Computed values

Calculations on a neutral Si-on-C antisite in Zr4SiC2 [P21/m] (28-atom cell) with r2SCAN+D3(BJ)-ATM yield a DOS near E$_{F}$ (about ±0.4 eV) of 0.441 states/eV per atom.
With PBEsol, we obtain for As$_\text{Se}$ (10-fold site) in Sr$_{2}$Bi$_{2}$O$_{2}$Se$_{3}$ [C2/m] (1 in 9) a substitutional energy of 1.9 eV.
With SCAN+rVV10, we obtain for AlBP$_{2}$(100) [Pmn2$_{1}$] (12.1 Å film) a VBM depth below vacuum of 5.5 eV.
Calculations on ordered In$_{0.6}$Ga$_{0.4}$P$_{0.8}$Sb$_{0.2}$(010) [Cm] (4.1 Å film) with PBEsol yield a surface energy σ of 0.5 J m-2.
Calculations on Sb$_{2}$Te$_{3}$ (antimony(III) telluride) [Fdd2] with PBEsol yield a min. optical phonon freq. at Γ (imag. as negative) of 39.80 cm^-1.
With PBEsol, we obtain for Bi$_\text{Sn}$ in Nb$_{4}$SnC$_{2}$P [P$\bar{6}$m2] (1 in 4) a DOS near E$_{F}$ (about ±0.4 eV) of 0.431 states/eV per atom.
Calculations on a vanadium substitutional on Ti (3-fold site) in Ti$_{4}$W$_{4}$C$_{5}$ [R3m] (1 in 8) with r²SCAN yield a DOS near E$_{F}$ (about ±0.4 eV) of 0.455 states/eV per atom.
Calculations on Ca$_{2}$In$_{2}$S$_{5}$ [P$\bar{3}$m1] with r2SCAN+D3(BJ) yield a formation enthalpy of -1.6 eV per atom.
With mBEEF, we obtain for NbMoCoAl9 [P312] a DOS near E$_{F}$ (about ±0.4 eV) of 0.565 states/eV per atom.
Calculations on Ag$_\text{Zr}$ in ZrTe (zirconium monotelluride) [P$\bar{6}$m2] (1 in 18) with r²SCAN yield an a-axis lattice constant of 3.822 Å, a c of 3.869 Å, a mean distance between the dopant and its 6 nearest neighbours of 2.978 Å and a relative change in volume per atom of 0.880 %.
With HSE06, we obtain for Sr$_{6}$Rh$_{2}$Ag(11$\bar{2}$0) [P$\bar{3}$1m] (3.7 Å film) (remark: doubtful: it includes the strain energy of another functional's geometry) a surface energy σ of 0.6 J m-2.
With HSE06, we obtain for Zn$_\text{Ni}$ in Co$_{2}$Pd$_{3}$Ni [Cm] (1 in 6) (remark: doubtful: the cells may be in different spin or electronic states, so their differences needn't come from the stated change) a substitutional energy of -0.4 eV.
Calculations on Ru$_\text{Hf}$ in HfWSi [Pnma] (1 in 8) with HISS yield a DOS near E$_{F}$ (about ±0.4 eV) of 0.263 states/eV per atom.
Calculations on Re substituting for Ta in M-type GdTaO4 [C2/c] (1 in 4) with PET-OMat-S (machine-learned potential) yield a substitutional energy of 5.8 eV.
With optPBE-vdW, we obtain for Cr substituting for V (next to 12 Co) in V3Co7 [C2/m] (1 in 9) a DOS near E$_{F}$ (about ±0.4 eV) of 1.073 states/eV per atom.
With SCAN, we obtain for the (100) surface of Mg5STe4 [I-4m2] (9.0 Å film) (remark: doubtful: the cells may differ in a second way, such as a distortion that only some of them made, so their differences needn't come from the stated change) an electron affinity (EA) of 3.1 eV.